Q: What does r²SCAN give for Na2Sb4O11 (R-3c) (under biaxial strain of +2% in the (10-10) plane) (remark: doubtful)?
A: The energy relative to the unstrained cell is 6.700 meV/atom.